DFT results

Crystal; System; Method; Remark; Result
bare Ru(0001); "reaction CCTBA → Co2(CO)5(C6H10)* + CO* (CCTBA = dicobalt hexacarbonyl tert-butylacetylene) at a full inhibitor layer of butanethiol (bound by BuSH → C4H9S* + ½ H2; 5.7 per nm²), 1.57 nm² cell, gas at 10 Pa"; transition-state theory on r²SCAN+rVV10; "not checked against measurements; a surface atom is drawn up, over an unknown barrier; from a constrained structure, not a true saddle; the inhibitors move aside, over an unknown barrier; with estimated vibrations"; "Arrhenius activation energy for reaction from the adsorbed state (250 °C) 5.34 eV; log10 A (s⁻¹), reaction from the adsorbed state, 250 °C 9.5; decadic logarithm of the rate coefficient in s⁻¹ for reaction out of the adsorbed state at 250 °C -42.0; base-10 logarithm of the reactive sticking coefficient, 250 °C -55.6"
F-terminated amorphous HfO2 (6.7 F nm⁻²); "reaction [C6H6N]H* + Ru(EtCp)2 → [C6H6N]Ru(EtCp)* + EtCpH (Ru(EtCp)2 = bis(ethylcyclopentadienyl)ruthenium) at a full inhibitor layer of aniline (bound by aniline → aniline*; 3.3 per nm²), surface cell area 1.19 nm², p = 10 Pa"; transition-state theory on HSE06-D3(BJ)//r²SCAN+rVV10; "not checked against measurements; a higher saddle may lie on the way; a spectator ligand has slipped on or left its metal; one patch of a glass that a learned potential made; the slab has a lower form; with estimated vibrations"; "Arrhenius activation energy for reaction from the adsorbed state (250 °C) 4.71 eV; decadic logarithm of the rate coefficient in s⁻¹ for reaction out of the adsorbed state at 250 °C -32.0; common logarithm of the rate coefficient for the reverse process (per second) at 250 °C 6.8; base-10 logarithm of the reactive sticking coefficient, 250 °C -42.8"
bare Cu(100); "reaction [C4H9S]* + HfCl4 → Cl* + [C4H9S]HfCl3 at a full inhibitor layer of butanethiol (bound by BuSH → C4H9S* + ½ H2; 5.9 per nm²), less one molecule per cell,, 1.01 nm² cell, gas at 10 Pa"; transition-state theory on r²SCAN+rVV10; "not checked against measurements; from a constrained structure, not a true saddle; the reference layer relaxed to a lower form; the top may be a constrained point on the way into the layer; with estimated vibrations"; "Arrhenius activation energy for reaction from the adsorbed state (250 °C) 0.69 eV; log10 A (s⁻¹), reaction from the adsorbed state, 250 °C 13.3; decadic logarithm of the rate coefficient in s⁻¹ for reaction out of the adsorbed state at 250 °C 6.6; common logarithm of the rate coefficient for the reverse process (per second) at 250 °C 8.4; base-10 logarithm of the reactive sticking coefficient, 250 °C -6.7"
α-cristobalite SiO2(101) with 4.9 NH2 per nm²; reaction N-H* + Hf(NEtMe)4 → N-Hf(NEtMe)3* + HNEtMe (Hf(NEtMe)4 = tetrakis(ethylmethylamido)hafnium), 1.63 nm² cell, gas at 10 Pa; transition-state theory on rev-vdW-DF2//r²SCAN+rVV10; "this method missed its lab check on sticking probabilities; the slab has a lower form; the surface is metastable, as it has a lower form"; "Arrhenius activation energy for reaction from the adsorbed state (250 °C) 0.31 eV; decadic logarithm of the rate coefficient in s⁻¹ for reaction out of the adsorbed state at 250 °C 9.1; common logarithm of the rate coefficient for the reverse process (per second) at 250 °C 8.0; base-10 logarithm of the reactive sticking coefficient, 250 °C -6.3"
TiN(100) (clean surface); "reaction Ru(tmm)(CO)3 → Ru(tmm)(CO)2* + CO* (Ru(tmm)(CO)3 = tricarbonyl(trimethylenemethane)ruthenium) at a full inhibitor layer of isopropanol (bound by iPrOH → C3H7O* + ½ H2; 5.0 per nm²), less one molecule per cell,, surface cell area 1.78 nm², p = 10 Pa"; transition-state theory on rev-vdW-DF2//r²SCAN+rVV10; "not checked against measurements; from a constrained structure, not a true saddle; its electronic state is in doubt; the top may be a constrained point on the way into the layer; with estimated vibrations"; "Arrhenius activation energy for reaction from the adsorbed state (250 °C) 1.47 eV; decadic logarithm of the rate coefficient in s⁻¹ for reaction out of the adsorbed state at 250 °C -2.9; log10 of the forward rate per site in s⁻¹ at 250 °C, ignoring the reverse reaction -12.8"
bare W(110); "reaction C7H18NSi* + H2O → SiMe3(NEt2) + OH* at a full inhibitor layer of (diethylamino)trimethylsilane (bound by SiMe3(NEt2) → SiC7H18N* + ½ H2; 2.0 per nm²), 1.48 nm² cell, gas at 10 Pa"; transition-state theory on r²SCAN+rVV10; this method missed its lab check on layers' densities and losses; "Arrhenius activation energy for reaction from the adsorbed state (250 °C) 1.00 eV; log10 A (s⁻¹), reaction from the adsorbed state, 250 °C 13.1; decadic logarithm of the rate coefficient in s⁻¹ for reaction out of the adsorbed state at 250 °C 3.4; common logarithm of the rate coefficient for the reverse process (per second) at 250 °C -3.6; Arrhenius activation energy for desorption of the gaseous product at 250 °C 0.81 eV; log10 of the attempt frequency for desorption of the volatile product in s⁻¹ at 250 °C 18.0"